Calculations on a Sc–vacancy defect pair (Sc_{Al}–Vac_{Al}) in wurtzite aluminum nitride (charge -2, spin 1/2, about C1 symmetry, nucleus: Sc with 5 N at 1.93 to 2.72 Å, part of the defect, 4.36 Å from the atom with the most spin) with PBEsol on HSE06 geometries yield an atomic spin population (Voronoi partitioning) of 0.002 electrons.
With r²SCAN on HSE06 geometries, we obtain for N on P's site next to a vacancy of P in zinc-blende GaP in F-43m (charge 0, spin 1/2, about C1 symmetry, nucleus: Ga with 1 N at 2.06 Å and 2 P at 2.44 to 2.45 Å, with the most spin) (remark: this charge is never the stable one) an atomic spin population (Voronoi partitioning) of 0.401 electrons.
Calculations on an O–Si defect pair (O_{N}–Si_{N}) in beta-silicon nitride in P63/m, hexagonal (charge -1, spin 1/2, on the N site with 3 Si at a mean 1.74 Å and the N site with 3 Si at a mean 1.74 Å, about C1 symmetry, nucleus: Si with 3 N at 1.75 to 1.78 Å, with the most spin) with PBEsol on HSE06 geometries yield an atomic spin population (Voronoi partitioning) of 0.375 electrons.
With HSE, we obtain for Fe on Ga's site next to Sc on Ga's site in wurtzite GaN in P63mc (charge 0, spin 5/2, about C1 symmetry, nucleus: Fe with 4 N at 1.94 to 1.97 Å, part of the defect and with the most spin) an atomic spin population (Voronoi partitioning) of 4.119 electrons, a s-projected spin magnetization within the atom's PAW sphere of 0.017 electrons, a net p-electron spin within the atom's projector augmented-wave sphere of 0.091 electrons and an integrated d spin density inside the atomic PAW sphere of 3.920 electrons.
Calculations on a N–S defect pair (N_{O}–S_{O}) in monoclinic hafnium oxide in P21/c, monoclinic (charge 0, spin 1/2, on the O site with 4 Hf at a mean 2.20 Å and the O site with 3 Hf at a mean 2.08 Å, about C1 symmetry, nucleus: Hf with 5 O at 2.06 to 2.25 Å, 1 N at 2.18 Å and 1 S at 2.59 Å, 2.18 Å from the atom with the most spin) with HSE (remark: this charge is never the stable one) yield an atomic spin population (Voronoi partitioning) of 0.000 electrons, a s-projected spin magnetization within the atom's PAW sphere of -0.001 electrons, a net p-electron spin within the atom's projector augmented-wave sphere of 0.001 electrons and an integrated d spin density inside the atomic PAW sphere of -0.003 electrons.
Calculations on Si-site Mo in 3C-silicon carbide (3C polytype, charge +1, spin 1/2, about D2d symmetry, nucleus: Si with 4 C at 1.88 to 1.89 Å, 6.18 Å from the atom with the most spin, mean of 8 alike) with r²SCAN on HSE06 geometries yield an atomic spin population (Voronoi partitioning) of 0.001 electrons.
Calculations on a N–Y defect pair (N_{O}–Y_{Zr}) in HZO (HfZrO4) in Pc, monoclinic (polar orthorhombic phase, Hf and Zr in alternate (001) planes, charge +3, spin 1/2, on the O site with 1 Hf and 2 Zr at a mean 2.11 Å, about C1 symmetry, nucleus: Y with 7 O at 2.09 to 2.77 Å and 1 N at 2.35 Å, part of the defect, 2.35 Å from the atom with the most spin) with r²SCAN on HSE06 geometries yield an atomic spin population (Voronoi partitioning) of 0.020 electrons.
Calculations on a substitutional Os atom in cubic diamond (carbon) (charge +1, spin 1/2, about D2d symmetry, nucleus: C with 4 C at 1.53 to 1.55 Å, 3.93 Å from the atom with the most spin, mean of 4 alike) with r²SCAN on HSE06 geometries (remark: another electronic state than HSE06's) yield an atomic spin population (Voronoi partitioning) of -0.001 electrons.
Calculations on a B–Y defect pair (B_{Si}–Y_{Hf}) in hafnon (hafnium silicate) (charge -1, spin 1/2, about Cs symmetry, nucleus: Hf with 8 O at 2.10 to 2.26 Å, 4.19 Å from the atom with the most spin) with HSE yield an atomic spin population (Voronoi partitioning) of 0.009 electrons, a s-projected spin magnetization within the atom's PAW sphere of 0.001 electrons, a net p-electron spin within the atom's projector augmented-wave sphere of 0.002 electrons and an integrated d spin density inside the atomic PAW sphere of 0.006 electrons.
Calculations on a substitutional Cl atom in diamond cubic silicon (charge 0, spin 1/2, about C1 symmetry, nucleus: Si with 4 Si at 2.35 to 2.36 Å, 6.82 Å from the atom with the most spin) with HSE (remark: may be spin-contaminated) yield an atomic spin population (Voronoi partitioning) of 0.035 electrons, a s-projected spin magnetization within the atom's PAW sphere of 0.005 electrons, a net p-electron spin within the atom's projector augmented-wave sphere of 0.006 electrons and an integrated d spin density inside the atomic PAW sphere of 0.002 electrons.
Calculations on Sr on La's site next to Y on La's site in hexagonal La2O3 in P-3m1 (charge 0, spin 1/2, about C1 symmetry, nucleus: La with 7 O at 2.32 to 2.85 Å, 2.85 Å from the atom with the most spin) with PBEsol on HSE06 geometries (remark: a lower, rearranged state exists) yield an atomic spin population (Voronoi partitioning) of 0.007 electrons.
Calculations on Sc on Zr's site next to a vacancy of O in monoclinic ZrO2 in P21/c (charge +2, spin 1/2, on the O site with 3 Zr at a mean 2.09 Å, about C1 symmetry, nucleus: Sc with 6 O at 2.04 to 2.17 Å, part of the defect, 2.17 Å from the atom with the most spin) with PBEsol on HSE06 geometries yield an atomic spin population (Voronoi partitioning) of -0.009 electrons.
Calculations on N on O's site next to Si on Y's site in cubic Y2O3 in Ia-3 (charge -1, spin 1/2, on the Y site with 6 O at a mean 2.28 Å, about C1 symmetry, nucleus: Y with 6 O at 2.19 to 2.62 Å, with the most spin) with PBEsol on HSE06 geometries (remark: this charge is never the stable one) yield an atomic spin population (Voronoi partitioning) of 0.211 electrons.
With r²SCAN on HSE06 geometries, we obtain for Al-site Cr in α-alumina (charge +2, spin 1/2, about C1 symmetry, nucleus: O with 1 Cr at 1.68 Å and 3 Al at 1.99 to 2.23 Å, 1.68 Å from the atom with the most spin) an atomic spin population (Voronoi partitioning) of -0.091 electrons.
With DD-PBE0 on HSE06 geometries, we obtain for an Al–Ga defect pair (Al_{Si}–Ga_{Si}) in low quartz (silica) (charge -1, spin 1/2, about C1 symmetry, nucleus: Si with 4 O at 1.58 to 1.62 Å, 3.91 Å from the atom with the most spin) an atomic spin population (Voronoi partitioning) of 0.000 electrons.
With PBEsol on HSE06 geometries, we obtain for Ti-site Co in rutile titanium dioxide (charge -2, spin 3/2, about D2h symmetry, nucleus: Co with 6 O at 2.05 to 2.08 Å, part of the defect and with the most spin) an atomic spin population (Voronoi partitioning) of 2.498 electrons.
With PBEsol on HSE06 geometries, we obtain for a S–vacancy defect pair (S_{Ge}–Vac_{Ge}) in alpha-germanium (at the measured lattice, charge -1, spin 1/2, about Cs symmetry, nucleus: Ge with 4 Ge at 2.45 to 2.46 Å, 4.28 Å from the atom with the most spin, mean of 2 alike) (remark: probably depends on the cell's size; sensitive to the k-mesh) an atomic spin population (Voronoi partitioning) of 0.020 electrons.
With DD-PBE0 on HSE06 geometries, we obtain for an Ag–In defect pair (Ag_{Zn}–In_{Zn}) in wurtzite zinc oxide (charge +1, spin 1/2, about C1 symmetry, nucleus: Zn with 4 O at 1.95 to 1.99 Å, 3.05 Å from the atom with the most spin) an atomic spin population (Voronoi partitioning) of 0.005 electrons.
Calculations on a Ga–O defect pair (Ga_{As}–O_{As}) in zincblende gallium arsenide (charge 0, spin 1/2, about C1 symmetry, nucleus: Ga with 3 As at 2.44 to 2.49 Å and 1 Ga at 2.50 Å, 2.5 Å from the atom with the most spin) with PBEsol on HSE06 geometries yield an atomic spin population (Voronoi partitioning) of 0.150 electrons.
With HSE, we obtain for an O vacancy defect in zircon-type ZrSiO4 (charge +1, spin 1/2, about Cs symmetry, nucleus: Si with 3 O at 1.61 Å, with the most spin) (remark: this charge is never the stable one) an atomic spin population (Voronoi partitioning) of 0.525 electrons, a s-projected spin magnetization within the atom's PAW sphere of 0.055 electrons, a net p-electron spin within the atom's projector augmented-wave sphere of 0.111 electrons and an integrated d spin density inside the atomic PAW sphere of 0.025 electrons.